DFT results

Task: estimate the PBE0-D3(BJ) on r²SCAN+rVV10 geometries result for one Ne atom in a-C:H with 36 at.% H (modeled as C96H54) (at one cell's lowest site, centred 2.61 Å from the nearest atom of the undisturbed glass, closest contact Ne to H 2.61 Å) (remark: not checked against measurements; the glass is a bond-switching model).
Answer: solution energy (from the free gas, negative if bound) -0.09 eV

Q: What does rev-vdW-DF2 on r²SCAN+rVV10 geometries give for one Xe atom in a-SiO2 after densification (at one cell's lowest site, centred 2.77 Å from the nearest atom of the undisturbed glass, closest contact Xe to O 3.00 Å) (remark: not checked against measurements; the glass is a bond-switching model)?
A: The solution energy (from the free gas, negative if bound) is 0.88 eV.

Task: estimate the optB86b-vdW on r²SCAN geometries result for Ge on Ta's site in TaC (Fm-3m) (remark: not checked against measurements).
Answer: solution energy (against bulk Ge and bulk Ta) 4.56 eV

Q: What does r²SCAN give for an interstitial Mg atom in hydrogenated amorphous silicon containing 10 at.% hydrogen (charge 0, mean over cells' lowest sites) (remark: not checked against measurements; a learned potential made the glass)?
A: The solution energy (against bulk Mg) is -0.45 eV and the solution energy (against a free Mg atom) is -2.16 eV.

Task: estimate the PBEsol on r²SCAN geometries result for one Co interstitial in porous carbon-doped oxide (SiCOH) with a methyl-to-Si ratio of 2/3 (charge +2, Fermi level at mid-gap, mean over cells' lowest sites) (remark: not checked against measurements; the glass is a bond-switching model).
Answer: solution energy (against bulk Co) 5.55 eV and solution energy (against a free Co atom) -0.27 eV

Q: What does r²SCAN+rVV10 on rescaled r²SCAN geometries give for the V_Al–F complex in ruthenium aluminide (RuAl) (Pm-3m) (F next to 2 Al and 2 Ru, one Ru atom moved from its own site to a site of Al, including the vacancy's formation, F taken from HF with release of H2, removed Al referred to the pure element) (remark: not checked against measurements)?
A: The solution energy (without zero-point energy) is 4.47 eV and the solution energy (with zero-point energy from r2SCAN) is 4.40 eV.

Task: estimate the RPBE on r²SCAN geometries result for the Li_Si defect in pentatitanium trisilicide (Ti5Si3) (P6_3/mcm) (rich limits set by the pure elements or spontaneous vacancies, ignoring other compounds) (remark: not checked against measurements).
Answer: solution energy (Ti-rich, Li from bulk Li) 1.32 eV and solution energy (Si-rich, Li from bulk Li) 3.32 eV

Task: estimate the r²SCAN on r²SCAN+rVV10 geometries result for one HF molecule in borophosphosilicate glass with three B and two P to 14 Si (modelled as Si28B6P4O75) (at one cell's lowest site, centred 2.58 Å from the nearest atom of the undisturbed glass, closest contact H to O 1.56 Å) (remark: not checked against measurements; the glass is a bond-switching model; for the intact gas, which may also react with the glass).
Answer: solution energy (from the free gas, negative if bound) -0.75 eV

Task: estimate the RPBE on r²SCAN geometries result for the Zn_Al defect in scandium trialuminide (Al3Sc) (Pm-3m) (remark: not checked against measurements).
Answer: solution energy (against bulk Zn and bulk Al) 0.03 eV

Q: What does RPBE on r²SCAN geometries give for Hf on Al's site in TiAl3 (I4/mmm) (the lowest of the inequivalent sites, rich limits set by the pure elements or spontaneous vacancies, ignoring other compounds) (remark: not checked against measurements)?
A: The solution energy (Ti-rich, Hf from bulk Hf) is 0.00 eV and the solution energy (Al-rich, Hf from bulk Hf) is 0.52 eV.

Q: What does PBEsol on r²SCAN geometries give for an extra Mo atom in amorphous TiO2 (charge +5, Fermi level at mid-gap, mean over cells' lowest sites) (remark: not checked against measurements; a learned potential made the glass)?
A: The solution energy (against bulk Mo) is -4.05 eV and the solution energy (against a free Mo atom) is -11.17 eV.

Q: What does RPBE on r²SCAN geometries give for the Pt_i defect in hafnium nitride (HfN) (Fm-3m) (remark: not checked against measurements; it pushes an atom of N off its site)?
A: The solution energy (against bulk Pt) is 8.14 eV.

Task: estimate the PBEsol on r²SCAN geometries result for iridium interstitial in amorphous Zr41Si11N48 (relaxed from the largest voids, mean over sites) (remark: not checked against measurements; a learned potential made the glass).
Answer: solution energy (against bulk Ir) -0.13 eV

Task: estimate the RPBE on rescaled r²SCAN geometries result for the V_N–F complex in titanium nitride (TiN) (Fm-3m) (F next to 6 Ti and 12 N, including the vacancy's formation, F taken from F2 gas, removed N referred to the pure element) (remark: not checked against measurements).
Answer: solution energy (without zero-point energy) -0.56 eV and solution energy (with zero-point energy from r2SCAN) -0.54 eV

Q: What does PBEsol on r²SCAN geometries give for the Si_N defect in diniobium nitride (Nb2N) (P-31m) (the lowest of the inequivalent sites) (remark: not checked against measurements)?
A: The solution energy (against bulk Si and N2) is 4.82 eV.

Task: estimate the RPBE on rescaled r²SCAN geometries result for the B_i defect in trinickel aluminide (Ni3Al) (Pm-3m) (most stable site, B next to 6 Ni, B taken from B2H6 with release of H2) (remark: not checked against measurements; run without spin, though r2SCAN would give the crystal moments).
Answer: solution energy (without zero-point energy) -0.73 eV and solution energy (with zero-point energy from r2SCAN) -1.02 eV